Task: estimate the r²SCAN+rVV10 result for neutral V_Se in monoclinic Y₃InSe₅ (space group P2₁/m, no. 11) (Se-rich regime).
Answer: formation energy E_f 3.7 eV

Task: estimate the DFT-HSE06 result for neutral V_O in α-zinc orthosilicate (O-rich regime).
Answer: formation energy E_f 5.1 eV

Q: What does r²SCAN+rVV10 give for neutral V_Te in tetragonal MgCd₂ZnTe₄ (space group I4̄2m, no. 121) (Te-rich regime)?
A: The formation energy E_f is 2.9 eV.

Q: What does DFT-r2SCAN give for a neutral Mn vacancy in Ac3MnSi5 (space group P-62m) (Mn-rich)?
A: The formation energy E_f is 0.5 eV.

Q: What does r²SCAN+rVV10 give for neutral V_Te in trigonal GeSb₄Te₄ (space group P3̄m1, no. 164) (Te-rich regime)?
A: The formation energy E_f is 1.5 eV.

Task: estimate the r²SCAN+rVV10 result for neutral V_Te in monoclinic LiZn₃In₅Te₂Se₉ (space group C2, no. 5) (Te-rich regime).
Answer: formation energy E_f 3.1 eV

Task: estimate the DFT-r2SCAN result for neutral V_O in triclinic NaCa₁₅Ir₈Ta₈O₄₈ (space group P1, no. 1) (O-rich regime).
Answer: formation energy E_f 4.3 eV

Q: What does DFT-r2SCAN give for neutral V_Mg in tetragonal MgNiPt₂ (space group P4/mmm, no. 123) (Mg-rich regime)?
A: The formation energy E_f is 3.0 eV.

Q: What does r²SCAN+rVV10 give for a neutral O vacancy in Mn(NO3)2 (space group Pa-3) (O-rich)?
A: The formation energy E_f is 1.4 eV.

Task: estimate the r²SCAN+rVV10 result for neutral V_Te in tetragonal Ba₄SiTe₂ (space group I4̄2d, no. 122) (Te-rich regime).
Answer: formation energy E_f 4.6 eV

Q: What does DFT-r2SCAN give for a neutral S vacancy in SrMgHf2S6 (space group C2/m) (S-rich)?
A: The formation energy E_f is 4.5 eV.

Q: What does DFT-r2SCAN give for a neutral Ni vacancy in Ta4Ni2Pt3 (space group Imm2) (Ni-rich)?
A: The formation energy E_f is 1.6 eV.

Task: estimate the DFT-r2SCAN result for neutral V_O in tetragonal strontium oxyorthosilicate (space group I4/mcm, no. 140) (O-rich regime).
Answer: formation energy E_f 6.9 eV

Task: estimate the DFT-r2SCAN result for neutral V_N in orthorhombic trihafnium tetranitride (space group Imma, no. 74) (N-rich regime).
Answer: formation energy E_f 3.7 eV

Q: What does DFT-r2SCAN give for neutral V_O in tetragonal Th₂MoO₅ (space group I4/m, no. 87) (O-rich regime)?
A: The formation energy E_f is 5.7 eV.

Task: estimate the DFT-r2SCAN result for neutral V_Ga in calcite-type gallium orthoborate (space group R3̄c, no. 167) (Ga-rich regime).
Answer: formation energy E_f 11.1 eV

Task: estimate the DFT-r2SCAN result for neutral V_S in rhombohedral Ca₃Ga₂As₂S₂ (space group R3̄m, no. 166) (S-rich regime).
Answer: formation energy E_f 5.3 eV

Q: What does DFT-r2SCAN give for a neutral Sb vacancy in Th6RuSb2 (space group P-62m) (Sb-rich)?
A: The formation energy E_f is 3.9 eV.

Task: estimate the DFT-r2SCAN result for a neutral N vacancy in ScW4N6 (space group P-31m) (N-rich).
Answer: formation energy E_f 1.3 eV

Q: What does DFT-r2SCAN give for a neutral Ti vacancy in Mg21Ti6O26 (space group Fm-3m) (Ti-rich)?
A: The formation energy E_f is 0.9 eV.

Q: What does r²SCAN+U give for neutral V_O in orthorhombic Ba₂ZnNiO₅ (space group Pmc2₁, no. 26) (O-rich regime)?
A: The formation energy E_f is 0.8 eV.

Task: estimate the DFT-r2SCAN result for a neutral O vacancy in Ca2ScRhO6 (space group P21/c) (O-rich).
Answer: formation energy E_f 2.6 eV

Task: estimate the DFT-r2SCAN result for neutral V_La in tetragonal LaPt₂Si₂ (space group P4/nmm, no. 129) (La-rich regime).
Answer: formation energy E_f 4.8 eV

Q: What does DFT-r2SCAN give for a neutral Cd vacancy in Cs2Cd3S4 (space group Ibam) (Cd-rich)?
A: The formation energy E_f is 3.1 eV.

Q: What does DFT-r2SCAN give for neutral V_O in orthorhombic PbCdRu₂O₇ (space group Imma, no. 74) (O-rich regime)?
A: The formation energy E_f is 1.4 eV.